1. Bi3Pd3O11 (Pn-3): r2SCAN meta-GGA density ρ 9.16 g/cm3, energy above the convex hull of competing phases -38 meV atom⁻¹, atomization energy per atom 3.85 eV/atom, electronic DOS g(EF) 0.16 per eV per atom
2. ordered Cd0.75Zn0.25O (No. 31): r²SCAN+rVV10 density ρ 7.68 g/cm3, energy above the convex hull of competing phases 33 meV atom⁻¹, atomization energy per atom 3.50 eV/atom
3. Co2AlB2 (No. 12): r2SCAN meta-GGA density ρ 6.35 g/cm3, energy above the convex hull of competing phases 55 meV atom⁻¹, atomization energy per atom 5.36 eV/atom, electronic DOS g(EF) 0.25 per eV per atom
4. TiSi8N12 (No. 6): r2SCAN meta-GGA density ρ 3.24 g/cm3, energy above the convex hull of competing phases 50 meV atom⁻¹, atomization energy per atom 6.02 eV/atom